DFT results

Crystal & Symmetry & System & expt. & Method & Calculated band gap [eV] \\
\hline
monoclinic HfO2 & P21/c & - & band gap = 5.8 eV (monoclinic) & RPBE & 4.02 \\
α-PbSnF$_{4}$ & P4/nmm & - & PbSnF4 (fluorite, Fm-3m): band gap = 3.5 eV (quenched to room temperature) & LDA & 3.18 \\
GeTiO$_{3}$ & P4mm & - & - & optB88-vdW & 1.82 \\
cubic ZrO$_{2}$ & - & 4 GPa & ZrO2 (cubic fluorite, Fm-3m) at ambient pressure: band gap = 5.8 eV (indirect) & HSE06@PBE & 5.38 \\
CsCl-type AuZn & - & 10 GPa & AuZn (CsCl type, Pm-3m) at ambient pressure: band gap = 0 eV (a metal, no gap) & LDA & 0.00 \\
HfPtSe$_{2}$Te$_{2}$ & - & two-dimensional crystal, both in-plane lattice constants changed by -1.5% & - & PBEsol & 0.00 \\
rutile SnO$_{2}$ & P4$_{2}$/mnm & (001)-plane biaxial strain: +3.6%, cell clamped out of plane & SnO2 (P42/mnm): band gap = 3.6 eV (n-type) & HSE06@PBE & 2.07 \\
InGa$_{2}$P$_{3}$ & Imm2 & - & - & r2SCAN & 1.74 \\